Computed values

PBEsol run on RuAl(110)/3C-SiC(111) CSL heterointerface (Si-terminated SiC) with interstitial C, Γ = 1/1.64 atoms/nm², 13:20 interface supercell, twisted by 16.1°, SiC lattice strained 0.8% and -1.3% (remark: the same calculation in r2SCAN missed its lab check; an idealized interface, with no sites tried inside the SiC) finished: Rice-Wang change in the work of separation per solute atom (negative if embrittling) (solute on the RuAl fracture surface) = -0.93 eV
RPBE run on carbon atom in an interstitial hole at the Σ5 (310)[001] symmetric tilt coincidence-site-lattice boundary in CsCl-structure RhAl, one solute per 0.84 nm² of boundary area (remark: not checked against measurements) finished: Rice-Wang change in the work of separation per solute atom (negative if embrittling) (solute at its most stable site on either fracture surface) = -0.41 eV
PBEsol run on Al substituted for Si at the (211) twin boundary of C11b-type MoSi2, one solute per 0.85 nm² of boundary area (remark: not checked against measurements) finished: Rice-Wang change in the work of separation per solute atom (negative if embrittling) (solute at its most stable site on either fracture surface) = 0.57 eV
r2SCAN run on interstitial B at the Σ5 (310)[001] symmetric tilt grain boundary in θ-CuAl2, one solute per 0.91 nm² of boundary area (remark: not checked against measurements) finished: Rice-Wang change in the work of separation per solute atom (negative if embrittling) (solute left where the cleavage finds it) = -0.19 eV, change in the work of separation per area (solute left where the cleavage finds it) = -0.03 J/m², free-surface segregation energy from an interstitial site in bulk CuAl2 (negative if bound) (solute left where the cleavage finds it) = -0.51 eV
r2SCAN run on Cl substituting for Si at the coincidence interface of B20 CoSi(001) with Ti(0001), one solute atom per 1.15 nm², matched at 6:15 surface cells, rotated by 0°, Ti strained by 3.4% and -0.5% (remark: this method missed its lab check; an idealized interface, with no sites tried inside the Ti; the partner has distorted; a lower structure may exist; a lower, rearranged form isn't counted; the host has moments that may be an artifact; the interface was relaxed in a higher electronic state; the conductor would break within itself first) finished: Rice-Wang change in the work of separation per solute atom (negative if embrittling) (solute on the Ti fracture surface) = -2.47 eV, change in the work of separation per area (solute on the Ti fracture surface) = -0.34 J/m²
PBEsol run on H at the coincidence interface of Rh(111) with bcc Ta(110), areal solute density 1/0.75 nm⁻², commensurate 6:5 surface cells, θ = 19.5°, ε(Ta) = -0.4%, -2.4% (remark: the same calculation in r2SCAN missed its lab check; an idealized interface, with no sites tried inside the Ta; the conductor would break within itself first) finished: Rice-Wang change in the work of separation per solute atom (negative if embrittling) (solute on the Rh fracture surface) = -0.68 eV
r2SCAN run on H at the coincidence boundary between Cu (111) and hexagonal wurtzite AlN (0001) terminated by Al, Γ = 1/0.72 atoms/nm², 13:9 interface supercell, twisted by 13.9°, AlN lattice strained -2.2% and -2.2% (remark: this method missed its lab check; an idealized interface, with no sites tried inside the AlN; the conductor would break within itself first) finished: Rice-Wang change in the work of separation per solute atom (negative if embrittling) (solute on the Cu fracture surface) = -0.42 eV, change in the work of separation per area (solute on the Cu fracture surface) = -0.09 J/m²
r2SCAN run on interstitial N at the metastable form of the coincidence interface of NiAl(110) with N-terminated wurtzite AlN(000-1), Γ = 1/0.93 atoms/nm², 8:11 interface supercell, twisted by 12.4°, AlN lattice strained 3.7% and -2.7% (remark: this method missed its lab check; an idealized interface, with no sites tried inside the AlN; the clean interface may be only metastable; the conductor would break within itself first; the fracture surfaces are metastable; includes a transfer of charge that parted faces wouldn't have) finished: Rice-Wang change in the work of separation per solute atom (negative if embrittling) (solute on the AlN fracture surface) = 0.18 eV, change in the work of separation per area (solute on the AlN fracture surface) = 0.03 J/m²
r2SCAN run on Te at the Σ5 (310)[001] symmetric tilt grain boundary in fcc Cu, one solute atom per 0.81 nm² (remark: only its sign was checked against measurements) finished: Rice-Wang change in the work of separation per solute atom (negative if embrittling) (solute at its most stable site on either fracture surface) = -2.29 eV, change in the work of separation per area (solute at its most stable site on either fracture surface) = -0.45 J/m²
RPBE run on B substituting for Si at the metastable form of the coincidence interface of tetragonal MoSi2(110) with O-terminated α-quartz SiO2(0001), Γ = 1/1.59 atoms/nm², 9:7 interface supercell, twisted by 19°, SiO2 lattice strained 4.4% and 4% (remark: the same calculation in r2SCAN missed its lab check; an idealized interface, with no sites tried inside the SiO2; the partner has distorted; the clean interface may be only metastable; a lower, rearranged form isn't counted; the conductor would break within itself first; the fracture surfaces are metastable; the bare oxygen-rich face may have a lower form) finished: Rice-Wang change in the work of separation per solute atom (negative if embrittling) (solute on the MoSi2 fracture surface) = 0.07 eV
RPBE run on P substituting for W at the coincidence interface of tetragonal WSi2(110) with Ti-terminated TiN(111), Γ = 1/0.71 atoms/nm², 4:9 interface supercell, twisted by 0.2°, TiN lattice strained 1.2% and 0.4% (remark: the same calculation in r2SCAN missed its lab check; an idealized interface, with no sites tried inside the TiN; the conductor would break within itself first) finished: Rice-Wang change in the work of separation per solute atom (negative if embrittling) (solute on the TiN fracture surface) = -2.56 eV
RPBE run on H in an interstitial site at the Al3Sc(111)–Ti(0001) coincidence boundary, areal solute density 1/0.87 nm⁻², commensurate 1:4 surface cells, θ = 0°, ε(Ti) = -1.6%, -1.6% (remark: the same calculation in r2SCAN missed its lab check; an idealized interface, with no sites tried inside the Ti; the conductor would break within itself first) finished: Rice-Wang change in the work of separation per solute atom (negative if embrittling) (solute on the Ti fracture surface) = -0.48 eV
PBEsol run on H at the Σ7 (321)[-111] symmetric tilt grain boundary in bcc Mo, one solute per 0.93 nm² of boundary area (remark: only its sign in r2SCAN was checked against measurements) finished: Rice-Wang change in the work of separation per solute atom (negative if embrittling) (solute left where the cleavage finds it) = -0.41 eV
r2SCAN run on interstitial N at the metastable form of the coincidence interface of Al-terminated θ-CuAl2(001) with Ta-terminated WC-type TaN(0001), Γ = 1/1.08 atoms/nm², 3:15 interface supercell, twisted by 15°, TaN lattice strained 0.1% and -3.7% (remark: this method missed its lab check; an idealized interface, with no sites tried inside the TaN; the clean interface may be only metastable; the host has moments that may be an artifact; the conductor would break within itself first; the fracture surfaces are metastable) finished: Rice-Wang change in the work of separation per solute atom (negative if embrittling) (solute on the TaN fracture surface) = -0.93 eV, change in the work of separation per area (solute on the TaN fracture surface) = -0.14 J/m²
r2SCAN run on Cl at the Sc site in the (111)-oriented Al3Sc/TiN coincidence-lattice interface with N-terminated TiN, Γ = 1/0.87 atoms/nm², 1:4 interface supercell, twisted by 0°, TiN lattice strained -3.4% and -3.4% (remark: this method missed its lab check; an idealized interface, with no sites tried inside the TiN; the conductor would break within itself first) finished: Rice-Wang change in the work of separation per solute atom (negative if embrittling) (solute on the Al3Sc fracture surface) = -2.02 eV, change in the work of separation per area (solute on the Al3Sc fracture surface) = -0.37 J/m²
r2SCAN run on H at the coincidence boundary between Ru (0001) and hexagonal wurtzite AlN (000-1) terminated by N, Γ = 1/0.76 atoms/nm², 4:3 interface supercell, twisted by 30°, AlN lattice strained 0.5% and 0.5% (remark: this method missed its lab check; an idealized interface, with no sites tried inside the AlN; includes a transfer of charge that parted faces wouldn't have) finished: Rice-Wang change in the work of separation per solute atom (negative if embrittling) (solute on the AlN fracture surface) = -2.69 eV, change in the work of separation per area (solute on the AlN fracture surface) = -0.57 J/m²